DFT results

GaIn3NAs3 [Cm] by HISS (remark: doubtful: the cell and its end members may not have kept one structure) -> alloy formation enthalpy from the Cm parent compounds Ga4NAs3 and In4NAs3 91.12 meV atom⁻¹